First-principles data

Hf2CGe in R3m by GGA-PBEsol -> softest optical mode frequency at q = 0 (negative if unstable) 101.4 cm⁻¹, 300 K lattice-scattering resistivity in the basal plane 17.94 μΩ cm, c-axis resistivity due to electron-phonon scattering at 300 K 30.13 μΩ cm, λ 0.460, conduction-electron mean free path at 300 K 6.260 nm
FeSi-type PdGa by rSCAN (remark: doubtful) -> density of states N(E) averaged over approximately E_F ± 0.2 eV 0.240 states/eV per atom
Ru3Al2Si in Cmmm by RPA@r2SCAN -> formation energy from the elements -0.67 eV/atom
CuInPbTe3Se in P1 by r2SCAN meta-GGA -> formation energy from the elements -0.27 eV/atom
CdO in Pm-3n by GGA-PBEsol -> VRH shear modulus G 13.59 GPa, aggregate Young's modulus Y (VRH) 38.70 GPa, single-crystal elastic constant C11 118.7 GPa, single-crystal elastic constant C12 67.83 GPa, single-crystal elastic constant C44 8.68 GPa
RbNa4CuO2Se in P4/mmm, with the lattice vectors of KNa4CuO2Se by HSE12 -> calculated minimum direct energy gap 3.094 eV
Zr2TiZn in P4_2/mmc, with the lattice vectors of Zr2TiAu by DFT-LDA -> density of states N(E) averaged over approximately E_F ± 0.2 eV 1.054 states/eV per atom
FeAuBi3 in P2_1/m by PET-OMat-S (machine-learned potential) -> formation energy from the elements 0.10 eV/atom
MoNi3Zn2 in P4/mmm by r2SCAN meta-GGA -> unit-cell edge length a 2.652 Å, c-axis lattice parameter 10.24 Å, crystallographic density D_x 9.292 g/cc, mean nearest-neighbour (NN) spacing 2.514 Å
NbWSi2C4 in P3m1 by HSE06 hybrid DFT -> V/N 11.7 Å3/atom
KBiW2O8 in I-4, with the lattice vectors of AgBiW2O8 by GGA-PBEsol -> ε(0) 24.3
Cu4Hg2SiGeS8 in Pm by r2SCAN meta-GGA -> directionally averaged hole effective mass (harmonic mean) 0.449 mₑ